SCAN gives Al₄InP₄Sb (R3m) ((0001)-plane biaxial strain: +3%) an effective mass of electrons of 0.38 m_e.
GGA-PBEsol gives BaCaHP (P6₃mc) an effective mass of electrons of 1.74 m_e.
GGA-PBEsol gives Ba₂CdSrTe₄ (Imma) (Imma-ordered, unlike-pair fraction 62%) an effective mass of electrons of 0.14 m_e.
HSE06+D3 gives CdFO₂Sb (P2₁/m) (-2% uniaxial strain parallel to [010]) an effective mass of electrons of 1.10 m_e.
r2SCAN meta-GGA gives AuCd₂InS₄ (I4̄2m) an effective mass of electrons of 0.09 m_e.
mBEEF predicts that CsNa2SbSe4 (I-42m) (-0.8% uniaxial strain along [100]) has an effective mass of electrons of 1.06 m_e.
HSE06 hybrid DFT gives NaTaF6 (P42/mcm) (remark: doubtful) an effective mass of electrons of 6.39 m_e.
GGA-PBEsol gives fergusonite gadolinium niobate (-2% uniaxial strain parallel to [010]) (remark: doubtful) an effective mass of electrons of 2.69 m_e.
GGA-PBEsol predicts that Ca2AsH (P4/nmm) has an effective mass of electrons of 0.57 m_e.
Experiment gives unstrained Si (phase not stated) an electron mass of 0.19 m_e (smallest effective mass). HSE06 hybrid DFT gives silicon (Si) (C2/m) (+3.6% (010) biaxial strain, out-of-plane dimension fixed) an effective mass of electrons of 0.28 m_e.
vdW-DF-C09 predicts that MgSe₂Zn (P3m1) has an effective mass of electrons of 0.14 m_e.
HSE06 hybrid DFT predicts that Br₅K₂STa (I4mm) (remark: doubtful) has an effective mass of electrons of 1.22 m_e.
HSE06+D3 gives Br₃I (P1̄) an effective mass of electrons of 0.47 m_e.
SCAN predicts that AlInP₂ (P4̄m2) (under 2 GPa pressure) has an effective mass of electrons of 0.35 m_e.
HSE06 hybrid DFT predicts that Mg₂O₆SbY (R3) (keeping the Mg₂YBiO₆ lattice) has an effective mass of electrons of 0.41 m_e.
AM05 predicts that barium zirconate (BaZrO₃) (I4/mcm) (sheared by +6.75% between the [100] and [001] axes) has an effective mass of electrons of 0.51 m_e.
DFT-LDA predicts that Hf2FePdP2 (P-4m2) has an effective mass of electrons of 0.34 m_e.
GGA-PBEsol gives Ag2O3 (Fdd2) (+2% biaxial strain in the (100) plane) an effective mass of electrons of 0.90 m_e.
HSE06 hybrid DFT gives Li₂SiTe₄Zn (I4̄2m) an effective mass of electrons of 0.25 m_e.
When SnO2 (P42/mnm) is measured, the electron mass is 0.3 m_e (density-of-states). r2SCAN meta-GGA gives tin dioxide (SnO₂) (I4/m) an effective mass of electrons of 0.31 m_e.
GGA-PBEsol gives Cu₃S₃TaTe (R3m) (+1% uniaxial strain parallel to [11̄00]) (remark: doubtful) an effective mass of electrons of 1.16 m_e.
DFT-LDA gives CClN (Pmmn) an effective mass of electrons of 0.89 m_e.
r2SCAN+D3(BJ) gives C₈H₇BrO₂ (P1̄) (under 4 GPa pressure) an effective mass of electrons of 5.61 m_e.
DFT-LDA predicts that AsISe (P1̄) (keeping the AsSI lattice) has an effective mass of electrons of 0.30 m_e.
GGA-PBEsol gives BiMg₂O₆P (Cmcm) an effective mass of electrons of 0.79 m_e.
MS2 gives MgSe₃Sr₂ (P3̄m1) (keeping the Sr₂MgS₃ lattice) an effective mass of electrons of 0.37 m_e.
r2SCAN meta-GGA predicts that In6WO12 (R-3) (+2.4% biaxial strain in the (10-10) plane, other dimensions held) has an effective mass of electrons of 0.25 m_e.
r2SCAN meta-GGA predicts that BaO₅Sn₂ (C2/m) has an effective mass of electrons of 0.30 m_e.
DFT-LDA predicts that CdMnSe₂ (Cm) has an effective mass of electrons of 0.13 m_e.
MN15-L predicts that Cs₂HfNa₂Se₄ (C222) has an effective mass of electrons of 0.52 m_e.
r2SCAN meta-GGA predicts that Cd₃Se₃Te₂Zn₂ (R3m) has an effective mass of electrons of 0.10 m_e.
mBJ predicts that HfSe₃Zn (R3̄) (under 6 GPa pressure) has an effective mass of electrons of 0.72 m_e.